{"compound": "TbBr", "space_group": "R-3m", "method": "r²SCAN+rVV10", "remark": "4f moments left out", "largest atomic moment [μB]": 0.13, "magnetisation [T]": 0.00, "lead of parallel spins over the best other order [meV per magnetic atom]": -14}
{"compound": "AgZnGaTe3", "space_group": "C222", "system": "(100) surface", "method": "r²SCAN+rVV10", "surface energy [J/m2]": 0.46}
{"compound": "TiSnO4", "space_group": "Pmn21", "method": "DFT-r2SCAN", "calculated band gap [eV]": 2.31}
{"compound": "Ti5GeSi2", "space_group": "Cmcm", "system": "(001) surface, slab: large", "method": "DFT-r2SCAN", "adsorption energy of F by r2SCAN [eV]": -2.75}